Computed values

[transition-state theory on r2SCAN+rVV10] a-GeSe2, one Xe atom, closest guest–host pair Xe···Se at 3.50 Å, in one cell's bottleneck centred 2.17 Å from the nearest atom of the glass without the guest (remark: not checked against measurements; a learned potential made the glass; the top is approximate, as no saddle converged; uncertain by an order of magnitude or more; a real film may be far more permeable): log10 of the permeability in mol/(m s Pa) (that cell's, dilute gas, 25 °C) = -30.4, log10 of the permeability in mol/(m s Pa) (that cell's, dilute gas, 200 °C) = -24.4, log10 of the permeability in mol/(m s Pa) (that cell's, dilute gas, 400 °C) = -21.4
[transition-state theory on r2SCAN+rVV10] a-GeO2, one HF molecule, closest guest–host pair H···O at 1.31 Å, in one cell's bottleneck centred 1.33 Å from the nearest atom of the glass without the guest (remark: not checked against measurements; a learned potential made the glass; the gas reacts beyond the saddle; one of the path's saddles is unconfirmed, so the barrier may be too low; uncertain by an order of magnitude or more; a real film may be far more permeable): log10 of the permeability in mol/(m s Pa) (that cell's, dilute gas, 200 °C) = -17.1, log10 of the permeability in mol/(m s Pa) (that cell's, dilute gas, 400 °C) = -16.6